Computed values

- HfTiS2Se2 (space group P2/m), neutral Se vacancy, 24-atom cell, from the pure elements: rev-vdW-DF2 E_form 2.5 eV